Simulation summary

Crystal	Symmetry	Case	Theory	Electronic DOS in a window of about ±0.2 eV centered on the Fermi energy [states/eV per atom]
ZrNiSi$_{2}$	No. 31	under biaxial strain of +1.6% in the (001) plane	PBE+rVV10L	0.287
SiNbO4	R-3m	-	SCAN	0.339